MS0 run on CeNi4B (P6/mmm, #191) (remark: doubtful: the result may have an error that comes from the set-up or the analysis) finished: density of electronic states g(E) within roughly 0.4 eV on either side of the Fermi level = 0.992 states/eV per atom